According to r2SCAN, PrBe13 [Fm-3c, No. 226] has an electric field gradient Vzz at Pr of 0.00 ×10²¹ V/m². According to r²SCAN+rVV10, CsRbCdCl4 [I4mm, No. 107] has an electric field gradient Vzz at Cs of -2.23 ×10²¹ V/m², a ηQ(Cs) of 0.00, a Cs NQCC (absolute value) of 0.185 MHz, a highest Cs NQR frequency of 0.040 MHz, an electric field gradient Vzz at Rb of -0.76 ×10²¹ V/m² and a ηQ(Rb) of 0.00. At the r²SCAN+rVV10 level, CsPaBr6 [R-3m] shows an electric field gradient Vzz at Br of 7.45 ×10²¹ V/m², a ηQ(Br) of 0.48, a Br NQCC (absolute value) of 55.6 MHz and a highest Br NQR frequency of 28.9 MHz. At the r2SCAN level, scheelite-type neodymium arsenate shows an electric field gradient Vzz at As of 3.54 ×10²¹ V/m², a ηQ(As) of 0.00, an As NQCC (absolute value) of 26.6 MHz, a highest As NQR frequency of 13.3 MHz, an electric field gradient Vzz at O of 13.4 ×10²¹ V/m² and a ηQ(O) of 0.22. At the r²SCAN+U level, LiCaCeCl6 [P-31c, No. 163] shows an electric field gradient Vzz at Li of -0.022 ×10²¹ V/m², a ηQ(Li) of 0.00, a Li NQCC (absolute value) of 0.022 MHz, a highest Li NQR frequency of 0.011 MHz, an electric field gradient Vzz at Ca of 0.081 ×10²¹ V/m² and a ηQ(Ca) of 0.00. According to r2SCAN, MgPd2Ga4 [P4_2/mnm, No. 136] has an electric field gradient Vzz at Mg of 2.25 ×10²¹ V/m², a ηQ(Mg) of 0.32, a Mg NQCC (absolute value) of 10.8 MHz, a highest Mg NQR frequency of 3.18 MHz, an electric field gradient Vzz at Pd of 2.70 ×10²¹ V/m² and a ηQ(Pd) of 0.14. At the r²SCAN+rVV10 level, CsTlPo2 [I4/mcm, No. 140] shows an electric field gradient Vzz at Po of -108 ×10²¹ V/m² and a ηQ(Po) of 0.29. At the r²SCAN+rVV10 level, FrVTe2 [C2/c, No. 15] shows an electric field gradient Vzz at Fr of 6.00 ×10²¹ V/m², a ηQ(Fr) of 0.75, an electric field gradient Vzz at V of 2.45 ×10²¹ V/m², a ηQ(V) of 0.56, a V NQCC (absolute value) of 3.08 MHz and a highest V NQR frequency of 0.639 MHz.